Calculated properties

Compound, Case, Theory, Remark, Result
hexafluoroacetylacetone (enol) adsorbed on α-cristobalite SiO2(101) with 4.9 single silanols per nm², "coverage 0.61 per nm², intact", r²SCAN+rVV10, -, deformation energy of the surface 0.14 eV; deformation energy of the adsorbate 0.02 eV; interaction energy of the deformed adsorbate and surface -0.90 eV; nonlocal dispersion term of the adsorption energy -0.36 eV
"Mo(NMe2)4 adsorbed on hydroxylated α-Al2O3(0001), with 15.3 bridging OH per nm²", "coverage 0.73 per nm², intact", r²SCAN+rVV10, -, deformation energy of the surface 0.02 eV; deformation energy of the adsorbate 0.10 eV; interaction energy of the deformed adsorbate and surface -0.94 eV; nonlocal dispersion term of the adsorption energy -0.56 eV
CHF3 on amorphous HfO2 with 6.7 OH/nm², "coverage 0.84 per nm², intact", r²SCAN+rVV10, "one small patch, and a learned potential made the glass", deformation energy of the surface 0.04 eV; deformation energy of the adsorbate 0.02 eV; interaction energy of the deformed adsorbate and surface -0.74 eV; nonlocal dispersion term of the adsorption energy -0.29 eV; zero-point energy change on adsorption 0.02 eV; highest harmonic wavenumber of the adsorbate 3150 cm-1
AsH3/Si(100)-(2×1)-H (one H bonded to each dimer atom), "coverage 0.85 per nm², intact", r²SCAN+rVV10, -, deformation energy of the surface 0.00 eV; deformation energy of the adsorbate 0.00 eV; interaction energy of the deformed adsorbate and surface -0.18 eV; nonlocal dispersion term of the adsorption energy -0.14 eV; zero-point energy change on adsorption 0.03 eV; highest harmonic wavenumber of the adsorbate 2191 cm-1
adsorbed Mo(CO)6 on clean anatase-TiO2(101), "coverage 0.86 per nm², intact", r²SCAN+rVV10, -, deformation energy of the surface 0.03 eV; deformation energy of the adsorbate 0.06 eV; interaction energy of the deformed adsorbate and surface -0.96 eV; nonlocal dispersion term of the adsorption energy -0.47 eV
clean TiN(100) with adsorbed H2Se, "coverage 0.86 per nm², intact", r²SCAN+rVV10, the program warned about an electronic state, deformation energy of the surface 0.04 eV; deformation energy of the adsorbate 0.00 eV; interaction energy of the deformed adsorbate and surface -0.61 eV; nonlocal dispersion term of the adsorption energy -0.20 eV; zero-point energy change on adsorption 0.04 eV; highest harmonic wavenumber of the adsorbate 2352 cm-1